DFT results

* ordered K0.5Na0.5GeAs, (11-20)-oriented film, ~8 Å thick, outermost Na replaced by In: HSE12s electron affinity 2.6 eV
* ordered Si0.5Sn0.5 [P4322], (1 1 0) surface, 8.5 Å layer with hydrogen surface passivation: r²SCAN electron affinity 3.6 eV
* GaAlAsSb [R3m], (11-20) surface, 8.4 Å film: r²SCAN+D4 electron affinity 4.0 eV
* MgHg3S3Se [R3m], (11-20) surface, 4.2 Å film: r²SCAN electron affinity 4.0 eV
* BiSbSe2Te [P21/m], two-dimensional structure, 2L: HSE06+D3 electron affinity 4.6 eV
* Ca2GaGeAs [P21/m], (0 1 0) surface, 4.1 Å slab: r²SCAN+D3(BJ) electron affinity 2.2 eV
* TaTe4I [P-1], sheet, 1 layer: TASK electron affinity 4.3 eV
* InVO4, (001)-oriented film, slab thickness of about 7 Å: LDA electron affinity 5.1 eV